An O atom (bonded to 3 In and 1 Zn; 3.48 Å from the defect) at interstitial H (charge -1; as a hydroxyl; nearest metals Ga at 2.4 Å, In at 2.6 Å, In at 2.7 Å, In at 2.7 Å and In at 3.2 Å) in a-In–Ga–Zn–O with cation ratio In:Ga:Zn = 10:1:1 was studied in LAK on r2SCAN geometries (remark: such values missed their lab check; a learned potential made the glass; metals trap two of the electrons, and in HSE06 such forms are almost never as stable as charge +1; includes a lasting rearrangement of the glass), where its nuclear quadrupole coupling constant C_Q of ¹⁷O equals 2.52 MHz. Within LAK on r2SCAN geometries, an O atom (bonded to 3 Ga; 3.97 Å from the defect) at an O vacancy (charge +2; the missing O was bonded to 1 In and 2 Zn; nearest metals Zn at 2.0 Å, In at 2.2 Å, Zn at 2.4 Å, Ga at 2.7 Å and Ga at 2.7 Å) in amorphous InGaZnO4 (remark: such values missed their lab check; a learned potential made the glass) is found to have a nuclear quadrupole coupling constant C_Q of ¹⁷O of 4.60 MHz. Within HSE06 on r2SCAN geometries, an O atom (bonded to 1 Ga and 2 Zn at 1.80 to 1.95 Å) in amorphous GaZnO_x (Ga/Zn = 1/2) (quenched sample no. 6, free of defects) (remark: such values missed their lab check; a learned potential made the glass) is found to have a nuclear quadrupole coupling constant C_Q of ¹⁷O of 4.25 MHz. Within LAK on r2SCAN geometries, an O atom (bonded to 2 Ga and 1 Zn; 3.09 Å from the defect) at an O vacancy holding two H (charge +2; as one H on metal and a hydroxyl; the missing O was bonded to 2 Ga and 1 Zn; nearest metals Ga at 1.7 Å, Zn at 2.0 Å, Ga at 2.5 Å, Zn at 2.9 Å and Ga at 3.1 Å) in amorphous Ga-Zn oxide (Ga:Zn = 2:1) (remark: such values missed their lab check; a learned potential made the glass; includes a lasting rearrangement of the glass) is found to have a nuclear quadrupole coupling constant C_Q of ¹⁷O of 5.03 MHz. Within r2SCAN, an O atom (bonded to 1 Ga and 3 Zn; 2.48 Å from the defect) at interstitial H (charge -1; as H on metal; nearest metals Zn at 1.6 Å, Zn at 1.9 Å, In at 2.0 Å, Zn at 2.2 Å and In at 3.4 Å) in a-In–Ga–Zn–O with cation ratio In:Ga:Zn = 5:1:6 (remark: such values missed their lab check; a learned potential made the glass; usually not the lowest form at this charge; the sign means little, as η is near 1) is found to have a nuclear quadrupole coupling constant C_Q of ¹⁷O of 2.51 MHz and a quadrupolar asymmetry of 0.94. Within r2SCAN, an O atom (bonded to 3 In and 1 Zn at 1.97 to 2.35 Å) in amorphous InZnO_x (In/Zn = 2/1) (quenched sample no. 6, free of defects) (remark: such values missed their lab check; a learned potential made the glass) is found to have a nuclear quadrupole coupling constant C_Q of ¹⁷O of 5.41 MHz and a quadrupolar asymmetry of 0.17. An O atom (bonded to 3 Ga; 3.70 Å from the defect) at interstitial H (charge +1; as a hydroxyl; nearest metals Ga at 2.4 Å, Ga at 2.6 Å, Ga at 2.7 Å, In at 2.8 Å and In at 2.9 Å) in amorphous In-Ga oxide (In:Ga = 1:5) was studied in LAK on r2SCAN geometries (remark: such values missed their lab check; a learned potential made the glass), where its nuclear quadrupole coupling constant C_Q of ¹⁷O equals 5.01 MHz. Within r2SCAN, an O atom (bonded to 3 Ga and 1 Zn; 3.37 Å from the defect) at interstitial H (charge -1; as a hydroxyl; nearest metals Zn at 2.2 Å, Ga at 2.6 Å, Ga at 2.7 Å, Ga at 2.8 Å and Ga at 2.9 Å) in amorphous GaZnO_x (Ga/Zn = 5/1) (remark: such values missed their lab check; a learned potential made the glass; metals trap two of the electrons; includes a lasting rearrangement of the glass) is found to have a nuclear quadrupole coupling constant C_Q of ¹⁷O of -3.18 MHz and a quadrupolar asymmetry of 0.75. An O atom (bonded to 1 In and 2 Ga at 1.83 to 2.18 Å) (the higher in coupling of 2 such) in amorphous InGaO_x (In/Ga = 1/2) (quenched sample no. 8, free of defects) was studied in r2SCAN (remark: such values missed their lab check; a learned potential made the glass), where its nuclear quadrupole coupling constant C_Q of ¹⁷O equals 6.26 MHz and its quadrupolar asymmetry equals 0.64. An O atom (bonded to 1 In and 3 Zn at 1.94 to 2.19 Å) in a-In–Ga–Zn–O with cation ratio In:Ga:Zn = 2:1:3 (quenched sample no. 3, free of defects) was studied in r2SCAN (remark: such values missed their lab check; a learned potential made the glass), where its nuclear quadrupole coupling constant C_Q of ¹⁷O equals 1.42 MHz and its quadrupolar asymmetry equals 0.63. An O atom (bonded to 3 Ga; 2.78 Å from the defect) at an O vacancy (charge 0; the missing O was bonded to 3 Ga; nearest metals Ga at 1.4 Å, Ga at 1.7 Å, Ga at 2.3 Å, Ga at 3.3 Å and Ga at 3.4 Å) in amorphous Ga2O3 was studied in r2SCAN (remark: such values missed their lab check; a learned potential made the glass; includes a lasting rearrangement of the glass), where its nuclear quadrupole coupling constant C_Q of ¹⁷O equals 5.34 MHz and its quadrupolar asymmetry equals 0.28. An O atom (bonded to 2 Ga and 2 Zn; to 2 Ga and 1 Zn without the defect; 2.58 Å from the defect) at an O vacancy holding two H (charge +2; as one H on metal and a hydroxyl; the missing O was bonded to 2 Ga and 1 Zn; nearest metals Ga at 1.7 Å, Zn at 2.1 Å, Ga at 2.9 Å, Ga at 3.1 Å and Zn at 3.3 Å) in a-In–Ga–Zn–O with cation ratio In:Ga:Zn = 1:2:1 was studied in HSE06 on r2SCAN geometries (remark: such values missed their lab check; a learned potential made the glass; includes a lasting rearrangement of the glass; the sign means little, as η is near 1), where its nuclear quadrupole coupling constant C_Q of ¹⁷O equals 3.47 MHz. An O atom (bonded to 1 In and 3 Zn; 3.16 Å from the defect) at an O vacancy holding two H (charge +2; as one H on metal and a hydroxyl; the missing O was bonded to 2 In and 2 Zn; nearest metals Zn at 1.9 Å, In at 2.4 Å, Zn at 2.7 Å, In at 2.7 Å and Zn at 3.1 Å) in amorphous InZnO_x (In/Zn = 1/2) was studied in HSE06 on r2SCAN geometries (remark: such values missed their lab check; a learned potential made the glass), where its nuclear quadrupole coupling constant C_Q of ¹⁷O equals -2.62 MHz. Within LAK on r2SCAN geometries, an O atom (bonded to 2 In and 1 Ga; 2.66 Å from the defect) at an O vacancy (charge 0; the missing O was bonded to 2 In, 1 Ga and 1 Zn; nearest metals Ga at 1.4 Å, In at 2.0 Å, In at 2.2 Å, Zn at 2.6 Å and Ga at 3.2 Å) in amorphous In-Ga-Zn oxide (In:Ga:Zn = 3:1:1) (remark: such values missed their lab check; a learned potential made the glass; it may ionize in a larger cell) is found to have a nuclear quadrupole coupling constant C_Q of ¹⁷O of 5.02 MHz. Within LAK on r2SCAN geometries, an O atom (of a hydroxyl; neighbours Zn at 2.01 Å (which has 4 O), Ga at 2.03 Å (5 O), Zn at 2.12 Å (4 O); H at 0.992 Å; 0.99 Å from the defect) at interstitial H (charge +1; as a hydroxyl; nearest metals Ga at 2.4 Å, Zn at 2.4 Å, Zn at 2.6 Å, In at 2.6 Å and In at 2.7 Å) in a-In–Ga–Zn–O with cation ratio In:Ga:Zn = 3:2:1 (remark: such values missed their lab check; a learned potential made the glass) is found to have a nuclear quadrupole coupling constant C_Q of ¹⁷O of -4.84 MHz and a quadrupolar asymmetry of 0.66. An O atom (bonded to 4 In at 2.13 to 2.23 Å) (the higher in coupling of 2 such) in amorphous InZnO_x (In/Zn = 5/1) (quenched sample no. 3, free of defects) was studied in r2SCAN (remark: such values missed their lab check; a learned potential made the glass), where its nuclear quadrupole coupling constant C_Q of ¹⁷O equals 2.23 MHz and its quadrupolar asymmetry equals 0.65. Within LAK on r2SCAN geometries, an O atom (bonded to 1 In and 2 Ga; 2.72 Å from the defect) at an O vacancy holding two H (charge 0; as two H on metals; the missing O was bonded to 3 Ga and 1 Zn; nearest metals Ga at 1.7 Å, Ga at 2.0 Å, Ga at 2.4 Å, Zn at 2.7 Å and Ga at 3.5 Å) in amorphous In-Ga-Zn oxide (In:Ga:Zn = 1:4:1) (remark: such values missed their lab check; a learned potential made the glass) is found to have a nuclear quadrupole coupling constant C_Q of ¹⁷O of 5.17 MHz. Within LAK on r2SCAN geometries, an O atom (bonded to 3 In and 1 Zn; 2.78 Å from the defect) at an O vacancy (charge +2; the missing O was bonded to 2 In, 1 Ga and 1 Zn; nearest metals In at 2.1 Å, Ga at 2.4 Å, In at 2.7 Å, Zn at 2.7 Å and In at 3.5 Å) in a-In–Ga–Zn–O with cation ratio In:Ga:Zn = 2:1:1 (remark: such values missed their lab check; a learned potential made the glass; the sign means little, as η is near 1) is found to have a nuclear quadrupole coupling constant C_Q of ¹⁷O of 1.86 MHz. Within HSE06 on r2SCAN geometries, an O atom (bonded to 2 Ga and 1 Zn; 3.10 Å from the defect) at interstitial H (charge +1; as a hydroxyl; nearest metals Ga at 2.3 Å, Ga at 2.3 Å, Zn at 2.4 Å, Ga at 2.7 Å and Zn at 3.0 Å) in amorphous Ga-Zn oxide (Ga:Zn = 1:1) (remark: such values missed their lab check; a learned potential made the glass; includes a lasting rearrangement of the glass; the sign means little, as η is near 1) is found to have a nuclear quadrupole coupling constant C_Q of ¹⁷O of 4.90 MHz. Within HSE06 on r2SCAN geometries, an O atom (bonded to 2 In, 1 Ga and 1 Zn; 2.96 Å from the defect) at an O vacancy with one H 3.6 Å away (charge -1; as H on metal; the missing O was bonded to 2 In, 1 Ga and 1 Zn; the metals nearest to the vacant site are Zn at 1.8 Å, In at 1.8 Å, Zn at 2.5 Å, In at 2.7 Å and In at 3.5 Å) in a-In–Ga–Zn–O with cation ratio In:Ga:Zn = 4:1:1 (remark: such values missed their lab check; a learned potential made the glass; it may ionize in a larger cell; metals trap two of the electrons, and in HSE06 such forms are almost never as stable as charge +1) is found to have a nuclear quadrupole coupling constant C_Q of ¹⁷O of 2.68 MHz. Within HSE06 on r2SCAN geometries, an O atom (bonded to 1 In and 2 Ga; 3.02 Å from the defect) at an O vacancy (charge +2; the missing O was bonded to 2 In, 1 Ga and 1 Zn; nearest metals Zn at 2.0 Å, Ga at 2.5 Å, In at 2.6 Å, In at 2.7 Å and Ga at 2.8 Å) in a-In–Ga–Zn–O with cation ratio In:Ga:Zn = 2:1:2 (remark: such values missed their lab check; a learned potential made the glass) is found to have a nuclear quadrupole coupling constant C_Q of ¹⁷O of 5.54 MHz. Within r2SCAN, an O atom (bonded to 1 In and 3 Zn at 1.92 to 2.19 Å) in amorphous InZnO_x (In/Zn = 1/3) (quenched sample no. 6, free of defects) (remark: such values missed their lab check; a learned potential made the glass) is found to have a nuclear quadrupole coupling constant C_Q of ¹⁷O of 2.06 MHz and a quadrupolar asymmetry of 0.46. An O atom (bonded to 1 In and 2 Ga; 3.38 Å from the defect) at an O vacancy (charge +2; the missing O was bonded to 3 In and 1 Ga; nearest metals Ga at 1.8 Å, In at 2.1 Å, In at 2.1 Å, In at 2.6 Å and Ga at 3.8 Å) in amorphous InGaO_x (In/Ga = 2/1) was studied in r2SCAN (remark: such values missed their lab check; a learned potential made the glass; includes a lasting rearrangement of the glass), where its nuclear quadrupole coupling constant C_Q of ¹⁷O equals 5.16 MHz and its quadrupolar asymmetry equals 0.29. An O atom (bonded to 3 In and 1 Ga; 3.34 Å from the defect) at interstitial H (charge -1; as a hydroxyl; nearest metals In at 2.5 Å, In at 2.6 Å, In at 2.8 Å, In at 3.0 Å and In at 3.3 Å) in amorphous InGaO_x (In/Ga = 3/1) was studied in r2SCAN (remark: such values missed their lab check; a learned potential made the glass; it may ionize in a larger cell; metals trap two of the electrons, and in HSE06 such forms are almost never as stable as charge +1), where its nuclear quadrupole coupling constant C_Q of ¹⁷O equals -3.05 MHz and its quadrupolar asymmetry equals 0.23. Within LAK on r2SCAN geometries, an O atom (bonded to 1 Ga and 3 Zn; 3.63 Å from the defect) at an O vacancy (charge 0; the missing O was bonded to 1 Ga and 3 Zn; nearest metals Zn at 1.5 Å, Ga at 2.2 Å, Zn at 2.4 Å, Zn at 2.6 Å and Ga at 3.1 Å) in amorphous In-Ga-Zn oxide (In:Ga:Zn = 1:3:6) (remark: such values missed their lab check; a learned potential made the glass; it may ionize in a larger cell) is found to have a nuclear quadrupole coupling constant C_Q of ¹⁷O of 2.21 MHz. Within LAK on r2SCAN geometries, an O atom (bonded to 1 Ga and 3 Zn; 3.66 Å from the defect) at interstitial H (charge -1; as a hydroxyl; nearest metals Zn at 2.5 Å, Zn at 2.6 Å, Zn at 2.7 Å, Zn at 2.8 Å and Zn at 2.9 Å) in amorphous Ga-Zn oxide (Ga:Zn = 1:5) (remark: such values missed their lab check; a learned potential made the glass; metals trap two of the electrons, and in HSE06 such forms are almost never as stable as charge +1; includes a lasting rearrangement of the glass; the sign means little, as η is near 1) is found to have a nuclear quadrupole coupling constant C_Q of ¹⁷O of 3.13 MHz. An O atom (bonded to 1 In, 1 Ga and 1 Zn; 3.84 Å from the defect) at interstitial H (charge -1; as H on metal; nearest metals Ga at 1.7 Å, In at 2.2 Å, Ga at 2.8 Å, Zn at 2.9 Å and In at 3.0 Å) in amorphous In-Ga-Zn oxide (In:Ga:Zn = 2:3:1) was studied in LAK on r2SCAN geometries (remark: such values missed their lab check; a learned potential made the glass; usually not the lowest form at this charge; includes a lasting rearrangement of the glass), where its nuclear quadrupole coupling constant C_Q of ¹⁷O equals 4.03 MHz.